formula; case; method; remark; result
AlN (aluminium nitride); Zr-for-Al substitution complexed with a Ca-for-Al substitution, defect charge +1, electron spin 1/2, point symmetry ~C1; r2SCAN on HSE06 geometries; -; "N↑ − N↓ summed over all Al atoms -0.01 electrons; N↑ − N↓ summed over all Ca atoms 0.05 electrons; N↑ − N↓ summed over all N atoms 0.96 electrons; N↑ − N↓ summed over all Zr atoms 0.00 electrons"
α-aluminum(III) oxide; Si-for-Al substitution complexed with a Hf-for-Al substitution, defect charge -1, electron spin 1/2, point symmetry ~C3; DD-PBE0 on HSE06 geometries; this charge is never the stable one; "N↑ − N↓ summed over all Al atoms 0.04 electrons; N↑ − N↓ summed over all Hf atoms 0.04 electrons; N↑ − N↓ summed over all O atoms 0.43 electrons; N↑ − N↓ summed over all Si atoms 0.49 electrons"